First-principles data

Formula, Space group, Case, Theory, Remark, Result
Cs2Rb2Cl3Br, P4mm, +1.6% biaxial strain in the (100) plane, r²SCAN, -, ε∞ (isotropic average) 2.572
rhombohedral SrAl₂HfO₆, "R32, #155", -, MACE-MPA-0+D3(BJ) (machine-learned potential), without LO-TO splitting, highest optical phonon frequency at Γ 799 cm-1
hexagonal AlCu, "P6̄m2, #187", uniaxial [11̄00] strain of +2%, PBE, -, wavenumber of the lowest-lying optical phonon at the Brillouin zone centre (negative if imaginary) 168.1 cm-1
HfMoN2, P-3m1, +0.75% uniaxial strain along [1-100], PBEsol, -, N(E) within ~0.2 eV of EF 0.279 states/eV per atom
hexagonal Sc₂CuGeN₄, "P6̄m2, #187", -, PBEsol, -, E_form -0.61 eV atom⁻¹
hexagonal SmCo₂Al₃, "P6/mmm, #191", +1% (0001) biaxial strain, SevenNet-l3i5 (machine-learned potential), -, strain energy 1.750 meV/atom; average in-plane stress (tensile positive) 1.702 GPa
CdGeAs2, Cm, -, PBEsol, -, N(E) within ~0.4 eV of EF 0.288 states/eV per atom; E − E(I4̄2d ordering) 110.3 meV/atom
orthorhombic ordered Hf₀.₂₅Zr₀.₂₅Ti₀.₅N, "Pmmm, #47", -0.8% (010) biaxial strain, PBE, -, volume per atom 10.8 Å³ per atom
rhombohedral NiClI, "R3m, #160", at 4 GPa, PBE+D3(BJ), -, volume per atom 21.3 Å³ per atom
CdO, -, "two-dimensional (2D) nanosheet, isotropic in-plane strain of -2.4%", rSCAN, -, VBM depth below vacuum 3.90 eV
orthorhombic TiCoNi₂Al₂, "Amm2, #38", -, r²SCAN, -, unit-cell parameter a 4.058 angstrom; cell length b 4.049 angstrom; c 9.006 angstrom; theoretical density 6.242 g/cc; mean nearest-neighbor separation 2.419 angstrom; shortest bond length from Ti to its first coordination sphere 2.455 angstrom
monoclinic ordered CuIn₀.₅Al₀.₅O₂, "C2/m, #12", -1% (001) biaxial strain, PBEsol, -, maximum distance from In to its first-shell neighbors 2.184 angstrom; lattice strain Δd/d0 of the (001) planes 0.883 %